Computed values

Crystal; Case; Functional; Remark; Result
interstitial H near the interface of SiO2 on relaxed Si0.5Ge0.5(001); d = 8.6 Å from interface 1 into Si0.5Ge0.5, q = +1: 2 Si neighbours, q = -1: 1 Si neighbours; TASK; "one site in one model; the same calculation in HSE06 missed its lab check"; transition level above valence band of Si0.5Ge0.5 (+1/-1) 0.27 eV
Si vacancy near the heterointerface of Si0.5Ge0.5 coherently grown on Si(001); 2.0 Å from interface 1 into the Si, bonded to 4 Si atoms; HISS; "one site in one model; a nearby site is lower; a lower state of another sort isn't counted; the same calculation in HSE06 missed its lab check"; "transition level above valence band of Si0.5Ge0.5 (0/-1) 0.39 eV; transition level above valence band of Si0.5Ge0.5 (-1/-2) 0.63 eV"